DFT results

When a pair made of a S dopant on an As site and a Ga vacancy (S$_{As}$–V$_{Ga}$) in zinc blende GaAs (net spin 1 μB at charge -1 and 0 μB at charge -2) is calculated with DD-r²SCAN (remark: such values missed their lab check), the luminescence band width at 0 K for capture of an electron by the defect with charge -1 is 0.12 eV and the photoluminescence linewidth at 0 K for recombination of a valence-band hole with the defect in charge state -2 is 0.09 eV.
When C on O's site next to a vacancy of O in monoclinic HfO2 (space group P21/c) (on the O site with 3 Hf neighbours at a mean 2.08 Å and the O site with 3 Hf neighbours at a mean 2.08 Å, net spin 1 μB at charge +3 and 0 μB at charge +2, in a metastable form at charge +2) is calculated with DD-r²SCAN (remark: it has rearranged away from the named sites; one charge is never the lowest (negative U); such values missed their lab check), the luminescence band width at 0 K for capture of an electron by the defect with charge +3 is 0.46 eV.
When a pair made of a substitutional Bi impurity and Ni in an interstitial position (Bi$_{Si}$–Ni$_{i}$) in Si-I (net spin 0 μB at charge +1 and 1 μB at charge 0) is calculated with r²SCAN (remark: the pair isn't bound at some charges; depends on the cell's size; such values missed their lab check), the luminescence band width at 0 K for capture of an electron by the defect with charge +1 is 0.04 eV and the photoluminescence linewidth at 0 K for recombination of a valence-band hole with the defect in charge state 0 is 0.05 eV.
When a pair made of an Al dopant on a Zr site and H in an interstitial position (Al$_{Zr}$–H$_{i}$) in ZrHfO$_4$ (space group Pc) (net spin 1 μB at charge -1 and 0 μB at charge -2, in a metastable form at charge -1) is calculated with DD-r²SCAN (remark: one charge is never the lowest (negative U); such values missed their lab check), the luminescence band width at 0 K for capture of an electron by the defect with charge -1 is 0.63 eV.
When a pair made of a Zr dopant on a Ga site and an O vacancy (Zr$_{Ga}$–V$_{O}$) in β-Ga$_2$O$_3$ (on the Ga site with 6 O neighbours at a mean 2.00 Å and the O site with 3 Ga neighbours at a mean 1.87 Å, net spin 1 μB at charge +2 and 0 μB at charge +1, in a metastable form at charge +2) is calculated with DD-r²SCAN (remark: one charge is never the lowest (negative U); the pair isn't bound at some charges; the host also self-traps holes; such values missed their lab check), the photoluminescence linewidth at 0 K for recombination of a valence-band hole with the defect in charge state +1 is 0.52 eV.
We ran DD-r²SCAN on interstitial H in MgO (space group Fm-3m) (net spin 1 μB at charge 0 and 0 μB at charge -1) (remark: one charge is never the lowest (negative U); such values missed their lab check) and found that its photoluminescence linewidth at 0 K for recombination of a valence-band hole with the defect in charge state -1 is 0.82 eV.
We ran HSE06 on Ga on Al's site next to a vacancy of O in alpha-Al2O3 (space group R-3c) (net spin 0 μB at charge +2 and 1 μB at charge +1, in a metastable form at charge +2) (remark: one charge is never the lowest (negative U); such values missed their lab check) and found that its luminescence band width at 0 K for capture of an electron by the defect with charge +2 is 0.68 eV and its photoluminescence linewidth at 0 K for recombination of a valence-band hole with the defect in charge state +1 is 0.68 eV.
When a Fe dopant on a Ge site (Fe$_{Ge}$) in tetragonal GeO$_2$ (net spin 4 μB at charge 0 and 5 μB at charge -1, in a metastable form at charge 0) is calculated with HISS (remark: such values missed their lab check), the luminescence band width at 0 K for capture of an electron by the defect with charge 0 is 0.74 eV.
We ran r²SCAN on a pair made of a Li dopant on a Ga site and a Mg dopant on a Ga site (Li$_{Ga}$–Mg$_{Ga}$) in wurtzite GaN (space group P6$_3$mc) (net spin 1 μB at charge -2 and 0 μB at charge -3) (remark: the pair isn't bound at some charges; such values missed their lab check) and found that its photoluminescence linewidth at 0 K for recombination of a valence-band hole with the defect in charge state -3 is 0.31 eV.
When a Mn dopant on an Al site (Mn$_{Al}$) in rhombohedral AlLaO$_3$ (space group R$\bar{3}$c) (net spin 3 μB at charge +1 and 4 μB at charge 0) is calculated with HISS (remark: a lower electronic state was found; such values missed their lab check), the photoluminescence linewidth at 0 K for recombination of a valence-band hole with the defect in charge state 0 is 0.59 eV.
When a Zn atom occupying a B lattice site in c-boron nitride (net spin 2 μB at charge +1 and 1 μB at charge 0) is calculated with HISS (remark: such values missed their lab check), the luminescence band width at 0 K for capture of an electron by the defect with charge +1 is 0.55 eV.
We ran DD-r²SCAN on a vacancy of Si next to interstitial F in 4H-SiC (space group P63mc) (on the hexagonal site of Si, net spin 1 μB at charge 0 and 2 μB at charge -1) (remark: the spin is unsure; may be a broken-symmetry spin state; such values missed their lab check) and found that its luminescence band width at 0 K for capture of an electron by the defect with charge 0 is 0.28 eV and its photoluminescence linewidth at 0 K for recombination of a valence-band hole with the defect in charge state -1 is 0.38 eV.
When Ag on Al's site in wurtzite AlN (space group P63mc) (net spin 3 μB at charge +1 and 2 μB at charge 0) is calculated with HISS (remark: such values missed their lab check), the luminescence band width at 0 K for capture of an electron by the defect with charge +1 is 0.47 eV and the photoluminescence linewidth at 0 K for recombination of a valence-band hole with the defect in charge state 0 is 0.46 eV.
When a Cr dopant on an Al site (Cr$_{Al}$) in zinc blende AlAs (space group F$\bar{4}$3m) (net spin 3 μB at charge 0 and 4 μB at charge -1) is calculated with DD-r²SCAN (remark: such values missed their lab check), the luminescence band width at 0 K for capture of an electron by the defect with charge 0 is 0.14 eV and the photoluminescence linewidth at 0 K for recombination of a valence-band hole with the defect in charge state -1 is 0.15 eV.
When a Pb dopant on a Zr site (Pb$_{Zr}$) in monoclinic ZrO$_2$ (space group P2$_1$/c) (net spin 0 μB at charge 0 and 1 μB at charge -1) is calculated with HSE06 (remark: one charge is never the lowest (negative U); the host also self-traps holes; such values missed their lab check), the photoluminescence linewidth at 0 K for recombination of a valence-band hole with the defect in charge state -1 is 0.59 eV.
We ran r²SCAN on a Mo dopant on a Ga site (Mo$_{Ga}$) in zinc blende GaP (space group F$\bar{4}$3m) (net spin 1 μB at charge 0 and 0 μB at charge -1) (remark: such values missed their lab check) and found that its luminescence band width at 0 K for capture of an electron by the defect with charge 0 is 0.12 eV and its photoluminescence linewidth at 0 K for recombination of a valence-band hole with the defect in charge state -1 is 0.12 eV.
We ran DD-r²SCAN on a substitutional W impurity (W$_{C}$) in C (space group Fd$\bar{3}$m) (net spin 1 μB at charge -1 and 0 μB at charge -2, in a metastable form at charge -1) (remark: such values missed their lab check) and found that its luminescence band width at 0 K for capture of an electron by the defect with charge -1 is 0.29 eV and its photoluminescence linewidth at 0 K for recombination of a valence-band hole with the defect in charge state -2 is 0.22 eV.
We ran HISS on a Ca dopant on a Sn site (Ca$_{Sn}$) in rutile SnO$_2$ (net spin 1 μB at charge -1 and 0 μB at charge -2) (remark: such values missed their lab check) and found that its luminescence band width at 0 K for capture of an electron by the defect with charge -1 is 0.55 eV.
When Pt on Ti's site in rutile TiO2 (space group P42/mnm) (net spin 1 μB at charge -1 and 0 μB at charge -2) is calculated with HSE06 (remark: the spin is unsure; depends on the cell's size; the host also self-traps holes; such values missed their lab check), the photoluminescence linewidth at 0 K for recombination of a valence-band hole with the defect in charge state -2 is 0.42 eV.
When a Tc dopant on an In site (Tc$_{In}$) in bixbyite In$_2$O$_3$ (space group Ia$\bar{3}$) (on the In site with 6 O neighbours at a mean 2.19 Å, net spin 1 μB at charge +3 and 2 μB at charge +2) is calculated with DD-r²SCAN (remark: such values missed their lab check), the luminescence band width at 0 K for capture of an electron by the defect with charge +3 is 0.52 eV.
When N on O's site in cubic Sc2O3 (space group Ia-3) (net spin 1 μB at charge 0 and 0 μB at charge -1) is calculated with r²SCAN (remark: such values missed their lab check), the luminescence band width at 0 K for capture of an electron by the defect with charge 0 is 0.60 eV.
When Mg on Si's site next to P on Si's site in alpha-quartz SiO2 (space group P3221) (net spin 1 μB at charge +2 and 0 μB at charge +1) is calculated with HSE06 (remark: it has rearranged away from the named sites; such values missed their lab check), the luminescence band width at 0 K for capture of an electron by the defect with charge +2 is 0.67 eV.
We ran HSE06 on Bi on Y's site in cubic Y2O3 (space group Ia-3) (on the Y site with 6 O neighbours at a mean 2.28 Å, net spin 1 μB at charge +1 and 0 μB at charge 0) (remark: one charge is never the lowest (negative U); the host also self-traps holes; such values missed their lab check) and found that its photoluminescence linewidth at 0 K for recombination of a valence-band hole with the defect in charge state 0 is 0.54 eV.
When a C dopant on an O site (C$_{O}$) in hexagonal La$_2$O$_3$ (space group P$\bar{3}$m1) (net spin 1 μB at charge +5 and 0 μB at charge +4, in a metastable form at charge +4) is calculated with HSE06 (remark: one charge is never the lowest (negative U); an unsure charge correction; such values missed their lab check), the luminescence band width at 0 K for capture of an electron by the defect with charge +5 is 0.52 eV.
When a pair made of a Si dopant on a Ga site and a Ga vacancy (Si$_{Ga}$–V$_{Ga}$) in ZnGaInO$_4$ (space group P2/m) (with its cations ordered, net spin 1 μB at charge -1 and 0 μB at charge -2, in a metastable form at charge -1) is calculated with HSE06 (remark: one charge is never the lowest (negative U); such values missed their lab check), the photoluminescence linewidth at 0 K for recombination of a valence-band hole with the defect in charge state -2 is 0.36 eV.